First-principles data

compound & space group & system & theory & result \\
\hline
CdBa2H6 & I4/mmm & - & DFT-PBEsol & a 4.171 Å; unit-cell parameter c 14.56 Å \\
CdCs3Br5 & I4/mcm & Cd-site Zn (ZnCd), 1 in 4 & hybrid DFT (HSE06) & a 9.796 Å; unit-cell parameter c 15.92 Å; ⟨d_NN⟩ (dopant site, 4-fold coordination) 2.424 Å; volumetric strain based on volume per atom -0.886 % \\
Hf2Co3Ge & - & (10-10) film, about 9 Å thick (on the ordered crystal's own axes) & DFT-PBEsol & a 4.964 Å; unit-cell edge length b 7.618 Å; average nearest-neighbor distance 2.481 Å; thickness between the outermost atoms 7.276 Å \\
LaPt6Ge3Si & P-6m2 & Al substituting for Pt (11-fold site), 1 in 18 & DFT (r2SCAN) & a 7.198 Å; unit-cell parameter c 4.100 Å; ⟨d_NN⟩ (dopant site, 11-fold coordination) 2.786 Å; volumetric strain based on volume per atom 1.659 % \\
PdLaLi & P-62m & - & DFT-PBEsol & a 7.319 Å; unit-cell parameter c 4.188 Å; ρ 6.469 g cm⁻³; average nearest-neighbor distance 2.842 Å; average nearest-neighbor distance around Li (CN = 6) 2.826 Å \\
Nb4Hf3C2N5 & P1 & N-site Se (SeN) (site 3 of 5), 1 in 10 & DFT (r2SCAN) & a 3.198 Å; unit-cell edge length b 7.216 Å; unit-cell parameter c 8.004 Å; ⟨d_NN⟩ (dopant site, 6-fold coordination) 2.522 Å; volumetric strain based on volume per atom 5.081 % \\
SnCu2Au2Sb & I4mm & - & DFT (r2SCAN) & a 4.211 Å; unit-cell parameter c 12.48 Å; ρ 11.42 g cm⁻³; average nearest-neighbor distance 2.688 Å; smallest interatomic separation 2.650 Å \\
BiLi2CsBr6 & R-3 & - & DFT (r2SCAN) & a 7.014 Å; unit-cell parameter c 26.30 Å \\
VCuK2S4 & Fddd & - & hybrid DFT (HSE06) & a 5.438 Å; unit-cell edge length b 13.09 Å; unit-cell parameter c 22.87 Å \\
BaZnCO3F2 & P63/m & Se substituting for F, 1 in 12 & DFT (r2SCAN) & a 4.899 Å; unit-cell parameter c 10.08 Å; mean distance between the dopant and the closest atom 2.370 Å; volumetric strain based on volume per atom 4.691 % \\
D0a AlCu3 & - & Al-site Mg (MgAl), 1 in 8 & DFT (r2SCAN) & a 4.201 Å; unit-cell edge length b 5.163 Å; unit-cell parameter c 4.481 Å; ⟨d_NN⟩ (dopant site, 12-fold coordination) 2.623 Å; volumetric strain based on volume per atom 0.844 % \\
Nb3Ti3GeSi2 & - & (10-10)-oriented slab, about 12 Å thick (on the ordered crystal's own axes) & DFT-PBEsol & a 3.519 Å; unit-cell edge length b 6.814 Å; average nearest-neighbor distance 2.576 Å; thickness between the outermost atoms 10.27 Å \\